Simulation summary

As measured, YNbO4 (I41/a) has a = 5.16, c = 10.89 Å (fergusonite-(Y), scheelite type) and a density of 5.7 g/cm³ (fergusonite, tetragonal, natural mineral). At the hybrid DFT (HSE06) level, tetragonal YNbO₄ (I4₁/a) shows an a of 5.185 Å, a c-axis lattice parameter of 10.97 Å, a crystallographic density D_x of 5.535 g/cc and a nearest-neighbor distance averaged over all atoms of 1.940 Å.
According to DFT (r2SCAN), orthorhombic Mg₃RhGa₂ (Immm) has an a of 3.266 Å, a unit-cell edge length b of 4.369 Å, a c-axis lattice parameter of 15.01 Å, a crystallographic density D_x of 4.888 g/cc and a nearest-neighbor distance averaged over all atoms of 2.646 Å.
At the HSE06+D3 level, monoclinic HfZrS₃Se (Pm) (under uniaxial strain of +2% in the [001] direction) shows an a of 6.089 Å, a unit-cell edge length b of 3.658 Å, a c-axis lattice parameter of 6.473 Å, a crystallographic density D_x of 5.124 g/cc, a nearest-neighbor distance averaged over all atoms of 2.562 Å and a smallest first-neighbour distance of sulfur of 2.528 Å.
At the DFT (r2SCAN) level, trigonal Al₃AsSb₂ (P3m1) (at 0.5 gigapascals) shows an a of 4.244 Å, a c-axis lattice parameter of 10.40 Å, a crystallographic density D_x of 4.087 g/cc, a nearest-neighbor distance averaged over all atoms of 2.560 Å, a smallest first-neighbour distance of arsenic of 2.461 Å and a longest As bond length in the first coordination shell of 2.553 Å.